Computed values

Q: What does DFT-r2SCAN give for an O atom (bonded to 2 In and 1 Zn; to 2 In and 2 Zn without the defect; 3.19 Å from the defect) at an O vacancy (charge +2; the missing O was bonded to 1 In, 1 Ga and 1 Zn; nearest metals Ga at 2.2 Å, In at 2.3 Å, Zn at 2.3 Å, Zn at 2.7 Å and Zn at 3.2 Å) in a-InGaZnO$_4$ (cooling rate 3 K/ps) (remark: not checked against measurements; a learned potential made the glass; without the cell's charged background, about 0.2 eV higher per unit of positive charge; with the core hole its sign may differ)?
A: The initial-state oxygen 1s core-electron binding energy minus its mean value in the film without defects is -0.43 eV and the O 1s binding energy shift in the initial-state approximation, relative to the same atom without the defect is -0.26 eV.